Computed values

| crystal | space group | system | functional | remark | result |
|---|---|---|---|---|---|
| gaseous BCl2Br | - | name: bromodichloroborane | ωB97M-V without VV10//ωB97X-D3(BJ) | - | dipole moment 0.02 D; mean static electronic polarizability 9.39 Å³ |
| amorphous HfO2 surface bearing 6.7 OH groups per nm² | - | reaction Hf(NMe2)4 → HfC8H24N4(H)* (in which the surface's O-H bond parts, with what it took from the surface in brackets; Hf(NMe2)4 = tetrakis(dimethylamido)hafnium) at a full inhibitor layer of 3-hexyne (bound by hexyne + H* → C6H11*; 2.5 per nm²), less one molecule per cell,, 1.19 nm² supercell, gas pressure 10 Pa | transition-state theory on r2SCAN+rVV10 | not checked against measurements; an unconfirmed saddle; one patch of a glass that a learned potential made; with estimated vibrations | log10 of the prefactor of the reaction from the adsorbed state in s⁻¹ (250 °C) 9.9; log10 of the rate constant of the reaction from the adsorbed state in s⁻¹ (250 °C) 9.7 |
| o-HfO2 (Pca2₁, polar) with 3.12% of O sites vacant and uncompensated | - | constrained to polar-phase (001) (ε_biaxial = 0%), own most stable orientation, Hf32O62 per cell | r2SCAN | not checked against measurements | shortest edge of the pseudocubic cell 5.028 Å; middle edge of the pseudocubic cell 5.042 Å; longest edge of the pseudocubic cell 5.245 Å |
| GaP | F-43m | interstitial Li at the intrinsic stacking fault on (111), charge +1, relative to its lowest site in the bulk on the polar fault's lower-energy side | PBEsol on rescaled r2SCAN geometries (VASP) | not checked against measurements; uncertain by about 0.005 eV from the potential step across the fault | site energy (1.6 Å from the fault's middle towards the cation face, beside 3 P and 3 Ga) -0.027 eV; site energy (4.3 Å from the fault's middle towards the anion face, beside 4 P) -0.011 eV |
| complex formation equilibrium NH2OH + [Pb(H2O)6]²⁺ ⇌ [Pb(NH2OH)(H2O)5]²⁺ + H2O in aqueous medium | - | ligand, in any protonation state: hydroxylamine | LC-ωPBE-D3(BJ)/SMD//B3LYP-D4 with no outer waters | the same calculation in ωB97M-V/SMD missed its lab check; the method's mean absolute error on like measurements is 8.8 log units | log10 of the binding constant at 25 °C 1.0 |
| SiI4 on the Si-terminated (111) surface of C54-phase TiSi2 | - | - | RPBE//rev-vdW-DF2 | the same calculation in rev-vdW-DF2 missed its lab check | adsorption energy (negative if bound) 0.36 eV; formation energy (against HI(g), SiH4(g) and H2(g)) -1.96 eV |
| isolated Bi atom on substrate-free 1H-MoSe2 single layer with a through-thickness Se divacancy, one Se atom missing from each face at the same lateral site | - | - | HSE06+rVV10 on r2SCAN+rVV10 geometries | the same calculation in r2SCAN+rVV10 missed its lab check | binding energy (at its deepest site, against the free atom, positive if bound) 3.13 eV; energy relative to the free atom (at the transition state for passing through) -1.10 eV; energy relative to an adatom on the pristine sheet (at its deepest site) -2.73 eV; energy relative to an adatom on the pristine sheet (at the transition state for passing through) -0.71 eV |
| gas-phase electron-impact dissociative ionization CoOI2 + e⁻ → O⁺ + CoI2 + 2e⁻ | - | - | ωB97M-V//ωB97X-D3(BJ) | not checked against measurements; a ground state's spin is unsure | thermochemical threshold energy at 0 K 15.41 eV |
| ruthenium aluminide (RuAl) | Pm-3m | vacancy-assisted nickel migration, substitutional on the Ru site, paired with V_Ru | optB86b-vdW on r2SCAN geometries | the same calculation in r2SCAN missed its lab check | activation energy of diffusion at a fixed vacancy concentration 2.17 eV |
| interstitial H in amorphous In-Ga-Zn oxide (In:Ga:Zn = 1:3:6) | - | charge +1, as a hydroxyl whose O is bonded to Ga at 1.91 Å, In at 2.23 Å, Zn at 2.24 Å, with the next O 1.74 Å from H | r2SCAN | a learned potential made the glass; this method's wavenumbers just missed their lab check | harmonic O-H stretch wavenumber 3132 cm-1; O-H bond length 0.994 Å; Bader charge of H 0.61 e |
| reduced-density amorphous InGaZnO4 (ρ = 5.24 g cm⁻³) | - | O atom (bonded to 1 In, 1 Ga and 1 Zn; 2.84 Å from the defect) at interstitial H (charge -1; as a hydroxyl; nearest metals Zn at 2.5 Å, In at 2.5 Å, In at 2.6 Å, Zn at 2.6 Å and In at 3.6 Å) | r2SCAN | not checked against measurements; a learned potential made the glass; metals trap two of the electrons, and in HSE06 such forms are almost never as stable as charge +1; includes a lasting rearrangement of the glass; without the cell's charged background, about 0.2 eV higher per unit of positive charge; with the core hole its sign may differ | initial-state O 1s binding-energy shift (relative to its element's mean in the defect-free film) -0.20 eV; initial-state O 1s binding-energy shift (relative to the same atom without the defect) 0.16 eV |
| an O vacancy near the interface of amorphous HfO2 on amorphous Al2O3 | - | 1.9 Å into the amorphous Al2O3 from interface 2, at a site bonded to 3 Al + 1 Hf | TASK | one site in one model; a nearby site is lower; a lower state of another sort isn't counted; not converged with the cell's size; a lower structure may be missing; the same calculation in HSE06 missed its lab check | effective correlation energy U (charge +1) -1.38 eV |
| dissociative electron ionisation of an isolated VO(NH2)3 molecule into V(NH2)3⁺, atomic oxygen and 2 outgoing electrons | - | - | ωB97M-V//ωB97X-D3(BJ) | not checked against measurements; unsure, as CCSD(T) disagrees | thermochemical threshold energy at 0 K 12.94 eV |
| amorphous SiO2 surface bearing 4.1 OH groups per nm² | - | reaction OctPO3H2 → C8H18O3P* + H* (by O-H scission, opening one of the surface's Si-O bonds; OctPO3H2 = octylphosphonic acid), 2.90 nm² supercell | ωB97M-V//r2SCAN+rVV10 | not checked against measurements; one patch of a glass that a learned potential made; the slab has a lower form | reaction energy (from the separated reactants to the adsorbed products) -2.02 eV |
| fcc copper | - | oxygen diffusing interstitially, path: the lowest for long-range travel | r2SCAN | the same calculation in PBEsol missed its lab check | lowest principal value of the saddle's elastic dipole less the ground state's orientation average (positive if it expands the crystal) -4.5 eV; middle principal value of the saddle's elastic dipole less the ground state's orientation average (positive if it expands the crystal) 4.8 eV; highest principal value of the saddle's elastic dipole less the ground state's orientation average (positive if it expands the crystal) 4.8 eV |
| bare Ir(111) | - | F atom (in F3S; bonded to S; one of 3 alike) of reacted SF4 (split into F3S (on Ir) and F (on Ir)), coverage 0.98 per nm² | PBEsol ΔSCF on r2SCAN+rVV10 geometries | not checked against measurements; other products may be lower | core-level F 1s binding-energy shift (relative to F bonded to S in gaseous SF4, the mean over its unlike such atoms, after adding the adsorbate-free surface's work function) -4.06 eV |
| reaction H2O + GeH2F(GeH3) → H2 + GeHF(OH)(GeH3) in aqueous solution | - | 1 mol dm⁻³ in pure water, undissociated forms, no explicit solvent | r2SCAN-D4/SMD//B3LYP-D4 | checked against only a few measurements | Gibbs energy of reaction at 25 °C -24.6 kJ/mol |
| Cl* on Rh(111) with 4.0 pre-adsorbed Cl* per nm² | - | surface cell area 1.01 nm² | rev-vdW-DF2 | - | net Bader charge on the adsorbate -0.36 e; work function change on adsorption 0.13 eV; highest harmonic wavenumber of the adsorbate 235 cm-1 |
| ZB gallium arsenide | - | substitutional tellurium impurity at the arsenic site (TeAs), defects of charge +1 at 1 × 10²⁰ cm⁻³, no scattering by free electrons or holes | PBEsol (partly with r2SCAN force constants) + T-matrix and Boltzmann transport | the same calculation in r2SCAN missed its lab check on dopants that give free carriers; the defect's scattering is probably a little low | lattice thermal conductivity at 300 K (free paths limited by boundaries to 20 nm) 5.38 W/(m K); lattice thermal conductivity at 300 K (free paths limited by boundaries to 100 nm) 10.8 W/(m K); lattice thermal conductivity at 300 K (free paths limited by boundaries to 1000 nm) 19.2 W/(m K) |
| the reaction MoHCp(CO)3* → MoHCp(CO)2* + CO* on Mo(110) | - | - | optB88-vdW//rev-vdW-DF2 | the same calculation in rev-vdW-DF2 missed its lab check; it probably has a faster way to split | activation barrier from the adsorbed reactant 0.02 eV; energy of the transition state relative to the gas-phase reactant -5.22 eV |
| B/Ta co-substituted anatase TiO2 with 1 B and 1 Ta on the Ti sublattice per 8 f.u. | - | stress-free, lowest-energy arrangement identified | LDA | the same calculation in r2SCAN+rVV10 missed its lab check; these methods wrongly put other TiO2 phases below rutile | energy relative to the rutile phase 14.7 meV per formula unit |
| AlN(10-10), with one F on each top Al and one H on each top N, after adsorbing 4.3 HF per nm² | - | removal of one surface atom as AlF3(g), 0.93 nm² surface cell | HSE06//r2SCAN+rVV10 | not checked against measurements; a rebuilt layer, which a real surface needn't reach; an upper bound | removal energy (at the easiest site found, with any ligands taken from the surface) 2.19 eV |
| the gas-phase reaction TiCp(NMe2)3 + SiH4 → TiCpH(NMe2)2 + SiH3(NMe2) | - | - | PBE0-D3(BJ) | not checked against measurements | reaction enthalpy at 298 K 33.1 kJ/mol; reaction entropy at 298 K and 1 bar 35 J/(mol K) |
| gaseous In(hmds) | - | name: (bis(trimethylsilyl)amido)indium | ωB97X-D3(BJ) | - | Hirshfeld charge on the In atom 0.31 e; Hirshfeld charge on the bis(trimethylsilyl)amido ligand -0.31 e |
| gaseous BiI | - | name: bismuth monoiodide | PBE0-D3(BJ)//ωB97X-D3(BJ) | not checked against measurements; probably a little low, as the bonds to iodine come out too short | vertical electron affinity 1.53 eV |
| beta-silicon nitride | - | substitutional arsenic impurity at the nitrogen site (AsN), site N 6h, q=+2, As off-site (interstitial + vacancy type), no ph-e scattering, N_def = 1e20 cm^-3, directional avg. | r2SCAN + T-matrix and Boltzmann transport | this method missed its lab check on dopants that give free carriers; the defect's scattering is probably a little low; this method makes the pure crystal's conductivity far too high | lattice thermal conductivity at 200 K 73.4 W/(m K); lattice thermal conductivity at 400 K 45.8 W/(m K); lattice thermal conductivity at 600 K 35.1 W/(m K) |
| Mo(N(CH3)2)4 adsorbed on Si-terminated hexagonal MoSi2(10-11) | - | - | detailed balance with unit sticking on r2SCAN+rVV10//rev-vdW-DF2 | the same calculation in rev-vdW-DF2 missed its lab check on binding energies | log10 of the desorption rate constant in s⁻¹ (200 °C) -5.9; log10 of the desorption rate constant in s⁻¹ (300 °C) -0.8; log10 of the desorption rate constant in s⁻¹ (400 °C) 2.7 |
| gaseous MnI(CO)2 | - | name: dicarbonyliodomanganese | B2GP-PLYP-D3(BJ)//ωB97X-D3(BJ) | not checked against measurements; spin-contaminated | vertical ionization energy 7.15 eV; adiabatic ionization energy 6.67 eV; adiabatic electron affinity 1.64 eV |
| gaseous RhF2(OH) | - | name: difluoro(hydroxo)rhodium | B2GP-PLYP-D3(BJ)//ωB97X-D3(BJ) | - | electronic energy of the singlet relative to the triplet 0.28 eV |
| a-InZnO (In:Zn = 1:1) | - | O atom (bonded to 2 In and 2 Zn; 2.99 Å from the defect) at an O vacancy (charge +2; the missing O was bonded to 3 In and 1 Zn; nearest metals Zn at 2.1 Å, In at 2.2 Å, In at 2.5 Å, In at 2.7 Å and Zn at 3.4 Å) | r2SCAN | such values missed their lab check; a learned potential made the glass | quadrupole coupling C_Q of ¹⁷O 1.39 MHz; field-gradient asymmetry η 0.84 |
| the gas-phase dissociative electron attachment e⁻ + InClI → InI⁻ + Cl | - | - | B2GP-PLYP-D3(BJ)//ωB97X-D3(BJ) | not checked against measurements | thermochemical threshold energy at 0 K 1.30 eV |
| rutile magnesium fluoride | P4_2/mnm | phosphorus interstitial defect (P_{i}) | HSE06 | a lower state may be missing; the host's gap may be too narrow; this method missed its lab check | transition level above valence band (0/-1) 6.43 eV; transition level below conduction band (0/-1) 3.04 eV; transition level above valence band (-1/-3) 8.24 eV; transition level below conduction band (-1/-3) 1.23 eV |